First-principles data

compound  space group  functional  remark  formation energy [eV/atom]
Al3Ga2N3P2  No. 160  r2SCAN+SOC  -  -0.69
MoSSe3V  No. 156  optB88-vdW  doubtful: it includes the strain energy of another functional's geometry  -0.78
Mg2Y3In  P-3m1  optB86b-vdW  -  -0.28
IN3Rb2  No. 127  r²SCAN  -  -0.77